Simulation summary

* Fe6In2SnPb3 (space group Imm2): DFT (LDA) (remark: not the ground state) magnetic moment 1.07 μB/atom
* tetragonal IrCo2Pd2 (space group P4/n, #85): DFT-PBEsol magnetic moment 0.78 μB/atom
* L12 Ni3Fe (space group Pm-3m), +4.5% biaxial strain in the (111) plane, other dimensions held: PBEsol+SOC magnetic moment 1.21 μB/atom [experiment: unstrained Ni3Fe (Cu3Au type, Pm-3m): saturation moment per atom 1.2 μB (ordered, approximate)]
* tetragonal Ti2Co3Ni2Al3 (space group P4mm, #99), uniaxial strain ∥ [100]: +4.5%, transverse dimensions constant: DFT (r2SCAN) magnetic moment 0.33 μB/atom